First-principles data

Within PBEsol, In4SnO8 (indium tin oxide) (#12) ([001] axis strained uniaxially by -1.6%) is found to have a strain energy Es of 1.012 meV per atom and an applied uniaxial stress (σ > 0 for tension) of -1.319 GPa. Within r²SCAN, Cd2ZnSeTe2 (Imm2) is found to have a heat of formation of -0.61 eV atom⁻¹. Within PET-OMAD-S (machine-learned potential), intermetallic YRh2Sn (#139) (under +4.5% shear between [110] and [001]) (remark: without LO-TO splitting) is found to have an ω_max(Γ) of 210 cm⁻¹. Within PBEsol, AgBSe2 (#122) is found to have a heat of formation of -0.06 eV atom⁻¹. In2GaBSb3P (#25) was studied in PET-OMAD-S (machine-learned potential), where its longitudinal acoustic velocity (polycrystalline average) equals 4.067 km/s, its transverse elastic wave velocity in the polycrystal equals 2.149 km/s and its ΘD (elastic) equals 241.4 K. intermetallic Ti2WCu (#123) was studied in r²SCAN, where its resistivity ρ at 300 K equals 31.1 uOhm cm. PbMg3SeTe3 (#156) was studied in AK13, where its harmonic average of the effective mass of holes over crystal directions equals 1.293 m_e. intermetallic BaLaAu2Sn2 (#164) was studied in HSE06, where its calculated E_gap equals 0.00 eV. Within HSE06, AgCuInGaTe4 (#82) is found to have a mean atomic volume of 30.7 A^3/atom. Within PBEsol, HgBe3S2Te2 (#160) is found to have a heat of formation of -0.52 eV atom⁻¹. RbAsF4 (#5) was studied in HSE06+BSE, where its EB of the lowest-lying direct exciton equals 2.228 eV, its optical gap (lowest bright exciton) equals 4.065 eV and its refractive index n at 589 nm with electron-hole interaction equals 1.606. Within PET-OMAD-S (machine-learned potential), intermetallic ReOs7 (#187) is found to have a heat of formation of -0.03 eV atom⁻¹. Cs2CdSeS (Ima2) was studied in rev-vdW-DF2, where its mean atomic volume equals 37.5 A^3/atom. ordered Ga0.5Al0.5As0.5Sb0.5 (#25) was studied in r²SCAN, where its mean atomic volume equals 25.9 A^3/atom. intermetallic HfAu (#129) (at the lattice parameters of TaAu) was studied in r²SCAN, where its mean density of states in a window of roughly ±0.2 eV centred on EF equals 0.487 states/eV per atom. BaSbO3 (#148) (-0.75% isotropic strain within the (11-20) plane) was studied in r²SCAN, where its mean atomic volume equals 15.1 A^3/atom.